compound  symmetry  method  result
Ti3Ge  I4/mmm  DFT-r2SCAN  lowest optical phonon at the zone centre (negative if imaginary) 177.8 cm⁻¹; resistivity from phonons at 300 K (in the basal plane) 42.92 μΩ cm; resistivity from phonons at 300 K (along c) 66.01 μΩ cm; electron-phonon coupling constant λ 0.549; electrons' mean free path at 300 K 2.869 nm
ZnWN2  P6_3/mmc, No. 194  DFT-PBEsol  lowest optical phonon at the zone centre (negative if imaginary) 49.76 cm⁻¹; mean electronic relative permittivity 12.69; long-wavelength refractive index (mean over directions) 3.562